| formula | system | method | remark | result |
|---|---|---|---|---|
| a-HfO2 (6.7 OH/nm²) | reaction Hf(NMe2)4 → HfC8H24N4(H)* (in which the surface's O-H bond parts, with what it took from the surface in brackets; Hf(NMe2)4 = tetrakis(dimethylamido)hafnium) at a full inhibitor layer of benzoic acid (bound by PhCOOH + OH* → C7H5O2* + H2O; 5.0 per nm²), less one molecule per cell,, supercell area 1.19 nm², p_gas = 10 Pa | transition-state theory on HSE06-D3(BJ)//r2SCAN+rVV10 | not checked against measurements; from a constrained structure, not a true saddle; one patch of a glass that a learned potential made; with estimated vibrations | Arrhenius activation energy of the reaction from the adsorbed state (250 °C) 1.64 eV; log10 of the rate constant of the reaction from the adsorbed state in s⁻¹ (250 °C) -5.9; log10 of the reverse rate constant in s⁻¹ (250 °C) 6.5; log10 of the forward rate per site in s⁻¹, ignoring the reverse reaction (250 °C) -14.2 |
| clean Ru(0001) | reaction Ir(MeCp)(chd) → Ir(chd)* + MeCp* (Ir(MeCp)(chd) = (1,3-cyclohexadiene)(methylcyclopentadienyl)iridium), supercell area 1.01 nm², p_gas = 10 Pa | transition-state theory on optB88-vdW//r2SCAN+rVV10 | r2SCAN+rVV10 missed its lab check on sticking probabilities; a higher saddle may lie on the way; crowded by its periodic images; the adsorbed molecule has a nearly broken bond | Arrhenius activation energy of the reaction from the adsorbed state (250 °C) 0.19 eV; log10 of the rate constant of the reaction from the adsorbed state in s⁻¹ (250 °C) 12.5 |
| TiN(111), with a full layer of F in the places of the next N | reaction F* + MoCl5 → Cl* + MoFCl4, 0.93 nm² cell, gas at 10 Pa | transition-state theory on optB88-vdW//r2SCAN+rVV10 | r2SCAN+rVV10 missed its lab check on sticking probabilities; an approximate top, which may be no true saddle; with estimated vibrations | Arrhenius activation energy of the reaction from the adsorbed state (250 °C) 1.13 eV; log10 of the rate constant of the reaction from the adsorbed state in s⁻¹ (250 °C) 0.9; log10 of the reverse rate constant in s⁻¹ (250 °C) 1.6; log10 of the reaction probability per collision (250 °C) -9.8 |
| clean Cu(111) | reaction [C2H3O2]* + Ru(PhEt)(Et-chd) → [C2H3O2]Ru(PhEt)* + Et-chd (Ru(PhEt)(Et-chd) = (1-ethyl-1,4-cyclohexadiene)(ethylbenzene)ruthenium) at a full inhibitor layer of acetic acid (bound by AcOH → C2H3O2* + ½ H2; 6.7 per nm²), less one molecule per cell,, supercell area 1.48 nm², p_gas = 10 Pa | transition-state theory on rev-vdW-DF2//r2SCAN+rVV10 | not checked against measurements; from a constrained structure, not a true saddle; the products lie above the transition state; with estimated vibrations | Arrhenius activation energy of the reaction from the adsorbed state (250 °C) 1.50 eV; log10 of the rate constant of the reaction from the adsorbed state in s⁻¹ (250 °C) 1.4; log10 of the reaction probability per collision (250 °C) -16.1 |
| amorphous MoO3, OH coverage 4.1 nm⁻² (native MoOx model) | reaction Ru(EtCp)2 → C14H17Ru* + H* (by C-H scission, and then H2O leaves to the gas; Ru(EtCp)2 = bis(ethylcyclopentadienyl)ruthenium) at a full inhibitor layer of 3-hexyne (bound by hexyne + H* → C6H11*; 2.7 per nm²), less one molecule per cell,, supercell area 1.46 nm², p_gas = 10 Pa | transition-state theory on r2SCAN+rVV10 | not checked against measurements; from a constrained structure, not a true saddle; one patch of a glass that a learned potential made; with estimated vibrations | Arrhenius activation energy of the reaction from the adsorbed state (250 °C) 1.23 eV; log10 of the prefactor of the reaction from the adsorbed state in s⁻¹ (250 °C) 13.6; log10 of the rate constant of the reaction from the adsorbed state in s⁻¹ (250 °C) 1.8; log10 of the reverse rate constant in s⁻¹ (250 °C) 4.7; log10 of the reaction probability per collision (250 °C) -10.0 |
| a-SiO2 (4.1 OH/nm²) | reaction O-[C3H9Si]* + Si(NCO)4 → O-Si(NCO)3* + [C3H9Si]NCO at a full inhibitor layer of (dimethylamino)trimethylsilane (bound by SiMe3(NMe2) + H* → SiC3H9* + C2H7N; 2.8 per nm²), supercell area 1.45 nm², p_gas = 10 Pa | transition-state theory on optB88-vdW//r2SCAN+rVV10 | not checked against measurements; an unconfirmed saddle; one patch of a glass that a learned potential made; the slab has a lower form; with estimated vibrations | Arrhenius activation energy of the reaction from the adsorbed state (250 °C) 2.42 eV; log10 of the rate constant of the reaction from the adsorbed state in s⁻¹ (250 °C) -13.3; log10 of the reverse rate constant in s⁻¹ (250 °C) -10.9; log10 of the reaction probability per collision (250 °C) -22.8 |
| clean W(110) | reaction [C4H9S]* + Si2Cl6 → Cl* + [C4H9S]Si(SiCl3)Cl2 at a full inhibitor layer of butanethiol (bound by BuSH → C4H9S* + ½ H2; 6.1 per nm²), less one molecule per cell,, supercell area 1.48 nm², p_gas = 10 Pa | transition-state theory on optB88-vdW//r2SCAN+rVV10 | not checked against measurements; from a constrained structure, not a true saddle; the reference layer relaxed to a lower form; the top may be a constrained point on the way into the layer; with estimated vibrations | Arrhenius activation energy of the reaction from the adsorbed state (400 °C) 1.94 eV; log10 of the rate constant of the reaction from the adsorbed state in s⁻¹ (400 °C) -2.3; log10 of the reaction probability per collision (400 °C) -14.7 |
| Cl- and NH-capped β-Si3N4(0001) (6.0 and 6.0 sites/nm², respectively) | reaction HfCl4 → HfCl4 (which only trades Cl with the surface, and is left with no bond to it), supercell area 1.50 nm², p_gas = 10 Pa | transition-state theory on HSE06-D3(BJ)//r2SCAN+rVV10 | r2SCAN+rVV10 missed its lab check on sticking probabilities | Arrhenius activation energy of the reaction from the adsorbed state (250 °C) 1.70 eV; log10 of the rate constant of the reaction from the adsorbed state in s⁻¹ (250 °C) -4.5; log10 of the forward rate per site in s⁻¹, ignoring the reverse reaction (250 °C) -13.1 |
| a-Al2O3 (7.2 OH/nm²) | reaction WF6 → WF5* + F* at a full inhibitor layer of bis(dimethylamino)dimethylsilane (bound by SiMe2(NMe2)2 + H* → SiC4H12N* + C2H7N; 1.8 per nm²), supercell area 1.11 nm², p_gas = 10 Pa | transition-state theory on optB88-vdW//r2SCAN+rVV10 | not checked against measurements; from a constrained structure, not a true saddle; one patch of a glass that a learned potential made; other bonds change too; the slab has a lower form; the top may be a constrained point on the way into the layer; with estimated vibrations | Arrhenius activation energy of the reaction from the adsorbed state (400 °C) 0.21 eV; log10 of the rate constant of the reaction from the adsorbed state in s⁻¹ (400 °C) 9.0; log10 of the reaction probability per collision (400 °C) -3.9 |